First-principles data

Crystal; Case; Method; Remark; Result
pristine TiN(100); "WCl5 adsorbed on a full inhibitor layer of aniline (bound by aniline → C6H6N* + ½ H2; 4.5 per nm²), less one molecule per cell,, 1.78 nm² periodic slab, gas held at 10 Pa"; transition-state theory on optB88-vdW//r²SCAN+rVV10; "not checked against measurements; the adsorbed precursor is ionized, so this holds only at about one per cell; with estimated vibrations"; base-10 logarithm of the equilibrium fractional coverage of the intact adsorbate at 400 °C, without reactions -5.7
amorphous Si3N4 with 4.3 NH2 and 4.3 NH per nm²; "bis(tert-butylimido)bis(dimethylamido)molybdenum adsorbed on a full inhibitor layer of acetylacetone (enol) (bound by Hacac + NH2* → C5H7O2* + NH3; 3.4 per nm²), less one molecule per cell,, 1.16 nm² cell, gas at 10 Pa"; transition-state theory on ωB97M-V//r²SCAN+rVV10; "not checked against measurements; crowded by its periodic images; one patch of a glass that a learned potential made; the slab has a lower form; with estimated vibrations"; base-10 logarithm of the equilibrium fractional coverage of the intact adsorbate at 250 °C, without reactions -7.0
amorphous HfO2 with 6.7 OH per nm²; "tricarbonyl(trimethylenemethane)ruthenium adsorbed on a full inhibitor layer of acetic acid (bound by AcOH + OH* → C2H3O2* + H2O; 6.7 per nm²), 1.19 nm² cell, gas at 10 Pa"; transition-state theory on ωB97M-V//r²SCAN+rVV10; "not checked against measurements; one patch of a glass that a learned potential made; with estimated vibrations"; base-10 logarithm of the equilibrium fractional coverage of the intact adsorbate at 250 °C, without reactions -7.8
bare ruthenium(0001); "tricarbonyl(trimethylenemethane)ruthenium adsorbed on a full inhibitor layer of 1,2,4-triazole (bound by triazole → C2H3N3*; 3.8 per nm²), less one molecule per cell,, 1.57 nm² periodic slab, gas held at 10 Pa"; transition-state theory on optB88-vdW//r²SCAN+rVV10; "not checked against measurements; it binds more strongly between the inhibitors; with estimated vibrations"; base-10 logarithm of the equilibrium fractional coverage of the intact adsorbate at 250 °C, without reactions -5.6
non-crystalline Ta₂O₅ with 4.7 surface OH groups per square nanometer; "MoO2Cl2 adsorbed on a full inhibitor layer of acetic acid (bound by AcOH + OH* → C2H3O2* + H2O; 3.9 per nm²), 1.27 nm² periodic slab, gas held at 10 Pa"; transition-state theory on ωB97M-V//r²SCAN+rVV10; "not checked against measurements; one patch of a glass that a learned potential made; the slab has a lower form; with estimated vibrations"; base-10 logarithm of the equilibrium fractional coverage of the intact adsorbate at 400 °C, without reactions -4.2
bare Cu(111); "pentakis(dimethylamido)tantalum adsorbed on a full inhibitor layer of butanethiol (bound by BuSH → C4H9S* + ½ H2; 6.1 per nm²), less one molecule per cell,, 1.48 nm² cell, gas at 10 Pa"; transition-state theory on r²SCAN+rVV10; "not checked against measurements; with estimated vibrations"; base-10 logarithm of the equilibrium fractional coverage of the intact adsorbate at 250 °C, without reactions -10.8
bare molybdenum(110); butyl(dimethylamino)dimethylsilane adsorbed, 1.12 nm² periodic slab, gas held at 10 Pa; transition-state theory on optB88-vdW//r²SCAN+rVV10; "not checked against measurements; crowded by its periodic images"; base-10 logarithm of the equilibrium fractional coverage of the intact adsorbate at 250 °C, without reactions -1.4
non-crystalline Al₂O₃ with 7.2 surface OH groups per square nanometer; trimethoxy(phenyl)silane adsorbed, 2.22 nm² periodic slab, gas held at 10 Pa; transition-state theory on rev-vdW-DF2//r²SCAN+rVV10; "not checked against measurements; one patch of a glass that a learned potential made; the slab has a lower form"; base-10 logarithm of the equilibrium fractional coverage of the intact adsorbate at 250 °C, without reactions -3.7
bare tungsten(110); "H2O adsorbed on a full inhibitor layer of methoxytrimethylsilane (bound by SiMe3(OMe) → SiC4H11O* + ½ H2; 2.7 per nm²), 1.48 nm² periodic slab, gas held at 10 Pa"; transition-state theory on rev-vdW-DF2//r²SCAN+rVV10; "r2SCAN+rVV10 missed its lab check on layers' densities and losses; some of the layer's molecules broke further as it was packed"; base-10 logarithm of the equilibrium fractional coverage of the intact adsorbate at 250 °C, without reactions -8.9
NH₂/NH₃-terminated AlN(0001), with NH₂ on 3/4 and NH₃ on 1/4 of the topmost Al atoms; tetrakis(dimethylamido)hafnium adsorbed, 1.00 nm² periodic slab, gas held at 10 Pa; transition-state theory on r²SCAN+rVV10; "not checked against measurements; the polar slab has an unscreened field"; base-10 logarithm of the equilibrium fractional coverage of the intact adsorbate at 250 °C, without reactions -9.3
non-crystalline SiO₂ with 4.1 surface OH groups per square nanometer; "bis(2,4-dimethylpentadienyl)ruthenium adsorbed on a full inhibitor layer of (dimethylamino)trimethylsilane (bound by SiMe3(NMe2) + H* → SiC3H9* + C2H7N; 2.8 per nm²), less one molecule per cell,, 1.45 nm² periodic slab, gas held at 10 Pa"; transition-state theory on HSE06-D3(BJ)//r²SCAN+rVV10; "not checked against measurements; one patch of a glass that a learned potential made; the slab has a lower form; with estimated vibrations"; base-10 logarithm of the equilibrium fractional coverage of the intact adsorbate at 250 °C, without reactions -8.0
H/4H-SiC(0001) (one H on every first-layer Si); Mo(CO)6 adsorbed, 0.98 nm² periodic slab, gas held at 10 Pa; transition-state theory on rev-vdW-DF2//r²SCAN+rVV10; "not checked against measurements; on the hexagonally stacked one of this polytype's two terraces"; base-10 logarithm of the equilibrium fractional coverage of the intact adsorbate at 250 °C, without reactions -10.7
Cu2O(100) with 5.6 bridging OH per nm² (a model of copper's native oxide); "H2 adsorbed on a full inhibitor layer of acetic acid (bound by AcOH + OH* → C2H3O2* + H2O; 5.6 per nm²), 1.43 nm² cell, gas at 10 Pa"; transition-state theory on HSE06-D3(BJ)//r²SCAN+rVV10; "r2SCAN+rVV10 missed its lab check on layers' densities and losses; the reference surface relaxed to a lower form"; base-10 logarithm of the equilibrium fractional coverage of the intact adsorbate at 250 °C, without reactions -8.3
amorphous WO₃ with 4.1 OH/nm² (model of the native oxide on W); "H2 adsorbed on a full inhibitor layer of (dimethylamino)trimethylsilane (bound by SiMe3(NMe2) + H* → SiC3H9* + C2H7N; 2.7 per nm²), 1.46 nm² periodic slab, gas held at 10 Pa"; transition-state theory on optB88-vdW//r²SCAN+rVV10; "r2SCAN+rVV10 missed its lab check on layers' densities and losses; one patch of a glass that a learned potential made"; base-10 logarithm of the equilibrium fractional coverage of the intact adsorbate at 250 °C, without reactions -7.5
amorphous Si₂N₂O (1.7 NH₂/nm², 3.4 OH/nm², 3.4 NH/nm²); SiCl4 adsorbed, 1.18 nm² periodic slab, gas held at 10 Pa; transition-state theory on r²SCAN+rVV10; "not checked against measurements; one patch of a glass that a learned potential made; the slab has a lower form"; base-10 logarithm of the equilibrium fractional coverage of the intact adsorbate at 250 °C, without reactions -8.2
clean Si₀.₅Ge₀.₅(100)-p(2×2) with buckled dimers; B2H6 adsorbed, 1.22 nm² periodic slab, gas held at 10 Pa; transition-state theory on r²SCAN+rVV10; "not checked against measurements; one random arrangement of the alloy"; base-10 logarithm of the equilibrium fractional coverage of the intact adsorbate at 250 °C, without reactions -7.5
bare Co(0001); bis(cyclopentadienyl)dihydridomolybdenum adsorbed, 0.84 nm² cell, gas at 10 Pa; transition-state theory on r²SCAN+rVV10; "crowded by its periodic images; the adsorbed molecule has a nearly broken bond"; base-10 logarithm of the equilibrium fractional coverage of the intact adsorbate at 250 °C, without reactions 0.0
hydroxylated hexagonal La2O3(0001), with 10.0 OH per nm²; HfCl4 adsorbed, 1.20 nm² cell, gas at 10 Pa; transition-state theory on optB88-vdW//r²SCAN+rVV10; "not checked against measurements; includes a rearrangement of the surface; the slab has a lower form; the surface has many forms, and lower ones may exist"; base-10 logarithm of the equilibrium fractional coverage of the intact adsorbate at 250 °C, without reactions 0.0
a-MoO₃ surface (4.1 OH nm⁻²) representing the native oxide of molybdenum; "HfCl4 adsorbed on a full inhibitor layer of 3-hexyne (bound by hexyne + H* → C6H11*; 2.7 per nm²), less one molecule per cell,, 1.46 nm² periodic slab, gas held at 10 Pa"; transition-state theory on r²SCAN+rVV10; "not checked against measurements; one patch of a glass that a learned potential made; with estimated vibrations"; base-10 logarithm of the equilibrium fractional coverage of the intact adsorbate at 250 °C, without reactions -3.2
hydroxylated monoclinic ZrO₂(1̄11) facet bearing 4.5 bridging OH groups per square nanometer; "MoCl5 adsorbed on a full inhibitor layer of bis(dimethylamino)dimethylsilane (bound by SiMe2(NMe2)2 + H* → SiC4H12N* + C2H7N; 2.3 per nm²), less one molecule per cell,, 1.33 nm² periodic slab, gas held at 10 Pa"; transition-state theory on rev-vdW-DF2//r²SCAN+rVV10; "not checked against measurements; with estimated vibrations"; base-10 logarithm of the equilibrium fractional coverage of the intact adsorbate at 400 °C, without reactions 0.0
bare platinum(111); dichlorobis(cyclopentadienyl)hafnium adsorbed, 1.07 nm² periodic slab, gas held at 10 Pa; transition-state theory on r²SCAN+rVV10; "a lower, reacted state exists; its electronic state is in doubt"; base-10 logarithm of the equilibrium fractional coverage of the intact adsorbate at 250 °C, without reactions 0.0